DFT results

We ran HSE06 ΔSCF on r²SCAN+rVV10 geometries on a C atom (in a molecule with no bond to the surface; bonded to H, 2 C and Zr; one of 5 alike) of intact adsorbed ZrCp(NMe2)3 on a-SiO$_2$ (4.1 Si-CH$_3$/nm²) (surface coverage 0.69 nm⁻²) (remark: its lab check passed, but had no case like this; one small patch, and a learned potential made the glass) and found that its C 1s BE (vs. E$_{vac}$ of the adsorbate-free surface, one-point calibration to experiment) is 289.14 eV.